Simulation summary

| Formula | System | Theory | Remark | Long-range Em from the lowest-energy site in the +1 charge state [eV] |
|---|---|---|---|---|
| interstitial hydrogen in amorphous indium gallium tin oxide (In:Ga:Sn = 4:1:1) | 155-atom supercell, sample 5 | DFT (r2SCAN) | a learned potential made the glass; the activation energy is too high, to judge by measurements on In-Ga-Zn oxides | 1.47 |